Calculated properties

Ga₅AlP₃As₃ [No. 6]; DFT-PBE; shortest distance from As to its first shell of neighbours 2.462 Å; longest distance from As to its first shell of neighbours 2.488 Å
LuZrPt4 [F-43m]; PET-OMat-S (machine-learned potential); formation energy -0.95 eV per atom
chalcopyrite AgInS₂ [No. 122]; DFT-PBE; hole mass (harmonic mean over directions) 0.193 m_e
CoNi [No. 221]; DFT-PBEsol; formation energy 0.17 eV per atom